the aqueous cleavage of the Si-O bond of Si(OH)2F-OSiH3 (a cluster model of SiO2) by OH⁻, 3 further explicit waters, etchant at 1 mol/L, associative path / r2SCAN-D4/SMD//B3LYP-D4 (remark: this method missed its lab check; the change with temperature is unreliable) / log₁₀(k_TST/s⁻¹) per bond (80 °C, [etchant] = 1 M) 4.9
the aqueous cleavage of the Ga-O bond of Ga(OH)2(H2O)-OIn(OH)2(H2O) (a cluster model of an oxide of In, Ga, Zn or Sn, such as IGZO or ITO) by HCl, 3 further explicit waters, etchant at 1 mol/L, its parts already together, a path on which the metal first binds the new group / PBE0-D3(BJ)/SMD//B3LYP-D4 (remark: this method missed its lab check; the change with temperature is unreliable; rough, as its top isn't a saddle; the metal has fewer neighbors than in many solids, so may react far more easily than its film; the metal may hold too few waters; ωB97M-V's barriers on metals are below measured ones; forms with a further bridge, which can be much lower, were left out) / log10 of the Eyring rate constant per bond (s⁻¹) at 80 °C and 1 M preassociated etchant 8.1
aqueous cleavage of the Si-H bond of Si(SiH3)3-H (a cluster model of silicon) by water (helped by F⁻), 3 further explicit waters, etchant at 1 mol/L, associative path / LC-ωPBE-D3(BJ)/SMD//B3LYP-D4 (remark: this method missed its lab check; the change with temperature is unreliable) / log₁₀(k_TST/s⁻¹) per bond (80 °C, [etchant] = 1 M) -9.7
the aqueous oxidation of the Si-H bond of Si(OH)2F-H by peracetic acid, 3 further explicit waters, etchant at 1 mol/L, multistep oxidation / r2SCAN-D4/SMD//B3LYP-D4 (remark: this method missed its lab check; the change with temperature is unreliable) / log₁₀(k_TST/s⁻¹) per bond (80 °C, [etchant] = 1 M) 5.5
neutral Si–N bond hydrolysis in Si(NH2)3–NHBH2 (SiBN cluster model) in water, 3 further explicit waters, in pure water, associative path / PBE0-D3(BJ)/SMD//B3LYP-D4 (remark: this method missed its lab check; the change with temperature is unreliable; probably overstates the barrier, as another protonated group would leave first; ωB97M-V's Si-N barriers are far below those from measured etch rates) / log10(k_Eyring/s⁻¹) per bond at 80 °C in pure water -1.8 / log10(k_Eyring/s⁻¹) per bond at 160 °C in pure water 0.6
aqueous cleavage of the Si-O bond of Si(CH3)3-OSi(OH)3 (a cluster model of a silylated oxide or low-k film) by H2O2 (keeping its O-O bond), 3 further explicit waters, etchant at 1 mol/L, associative path / LC-ωPBE-D3(BJ)/SMD//B3LYP-D4 (remark: this method missed its lab check; the change with temperature is unreliable) / log₁₀(k_TST/s⁻¹) per bond (80 °C, [etchant] = 1 M) -9.7
Si–N bond cleavage in the silicon oxynitride cluster model Si(NHSiH3)(OSiH3)(OH)-NHSiH3 by HF in aqueous solution, 3 further explicit waters, etchant at 1 mol/L, associative path / PBE0-D3(BJ)/SMD//B3LYP-D4 (remark: this method missed its lab check; the change with temperature is unreliable; ωB97M-V's Si-N barriers are far below those from measured etch rates) / log₁₀(k_TST/s⁻¹) per bond (80 °C, [etchant] = 1 M) 3.3
aqueous oxidation of the Ge-Si bond of Ge(SiH3)(OH)2-SiH3 (a cluster model of SiGe) by peracetic acid with HF, 3 further explicit waters, etchant at 1 mol/L, its parts already together, multistep oxidation / LC-ωPBE-D3(BJ)/SMD//B3LYP-D4 (remark: this method missed its lab check; the change with temperature is unreliable; ωB97M-V's barriers for Ge and SiGe are far above those from measured etch rates) / log10 of the Eyring rate constant per bond (s⁻¹) at 80 °C and 1 M preassociated etchant -1.7
aqueous cleavage of the Ge-Ge bond of Ge(GeH3)(OH)2-GeH3 (a cluster model of germanium) by water (helped by ethylenediamine), 3 further explicit waters, etchant at 1 mol/L, associative path / ωB97M-V/C-PCM//B3LYP-D4 (remark: this method missed its lab check; the change with temperature is unreliable; ωB97M-V's barriers for Ge and SiGe are far above those from measured etch rates) / log₁₀(k_TST/s⁻¹) per bond (80 °C, [etchant] = 1 M) -1.2
splitting of Si(OSiH3)3–CH3 (a cluster mimicking low-k organosilica) at the Si–C bond by OH⁻ under aqueous conditions, 3 further explicit waters, etchant at 1 mol/L, associative path / DLPNO-CCSD(T)/CBS//B3LYP-D4 plus ωB97M-V/SMD solvation (remark: this method missed its lab check; the change with temperature is unreliable; B3LYP-D4 and ωB97M-V disagree, so the saddle may be misplaced) / log₁₀(k_TST/s⁻¹) per bond (80 °C, [etchant] = 1 M) -9.4
splitting of Si(CH3)3–OSiH3 (a cluster mimicking low-k organosilica) at the Si–O bond by HF2⁻ under aqueous conditions, 3 further explicit waters, etchant at 1 mol/L, associative path / PBE0-D3(BJ)/SMD//B3LYP-D4 (remark: this method missed its lab check; the change with temperature is unreliable) / log₁₀(k_TST/s⁻¹) per bond (80 °C, [etchant] = 1 M) -2.3
aqueous-phase scission of the gallium–nitrogen bond in Ga(OH)2(H2O)-NHGa(OH)2(H2O) (a molecular model for GaN) by HBr, 3 further explicit waters, etchant at 1 mol/L, its parts already together, a path on which the metal first binds the new group / LC-ωPBE-D3(BJ)/SMD//B3LYP-D4 (remark: this method missed its lab check; the change with temperature is unreliable; the metal has fewer neighbors than in many solids, so may react far more easily than its film; the metal may hold too few waters; ωB97M-V's barriers on metals are below measured ones; forms with a further bridge, which can be much lower, were left out) / log10 of the Eyring rate constant per bond (s⁻¹) at 80 °C and 1 M preassociated etchant 3.1
aqueous oxidation of the Si-Sb bond of SiH2(OH)-SbH2 (a cluster model of antimony-doped silicon) by peracetic acid, 3 further explicit waters, etchant at 1 mol/L, multistep oxidation / r2SCAN-D4/SMD//B3LYP-D4 (remark: this method missed its lab check; the change with temperature is unreliable; B3LYP-D4 and ωB97M-V disagree, so the saddle may be misplaced) / log₁₀(k_TST/s⁻¹) per bond (80 °C, [etchant] = 1 M) 0.6
rupture of the Si–N linkage upon HF2⁻ attack on Si(NH2)2(OH)–NH2 (a molecular model of silicon nitride) in aqueous media, 3 further explicit waters, etchant at 1 mol/L, associative path / LC-ωPBE-D3(BJ)/SMD//B3LYP-D4 (remark: this method missed its lab check; the change with temperature is unreliable; ωB97M-V's Si-N barriers are far below those from measured etch rates) / log₁₀(k_TST/s⁻¹) per bond (80 °C, [etchant] = 1 M) 6.1
aqueous oxidation of the Si-H bond of Si-H on the dimer of a nine-atom cage cut from Si(100) and capped with H (a cluster model of silicon) by H2O2, 3 further explicit waters, etchant at 1 mol/L, multistep oxidation / ωB97M-V/C-PCM//B3LYP-D4 (remark: this method missed its lab check; the change with temperature is unreliable) / log₁₀(k_TST/s⁻¹) per bond (80 °C, [etchant] = 1 M) -9.7
neutral In–O bond hydrolysis in In(OH)2(H2O)–OIn(OH)2(H2O) (In2O3 cluster model) in water, 3 further explicit waters, in pure water, hydrolysis / PBE0-D3(BJ)/SMD//B3LYP-D4 (remark: this method missed its lab check; the change with temperature is unreliable; the metal has fewer neighbors than in many solids, so may react far more easily than its film; the metal may hold too few waters; ωB97M-V's barriers on metals are below measured ones; forms with a further bridge, which can be much lower, were left out) / log10(k_Eyring/s⁻¹) per bond at 80 °C in pure water 7.7 / log10(k_Eyring/s⁻¹) per bond at 160 °C in pure water 8.5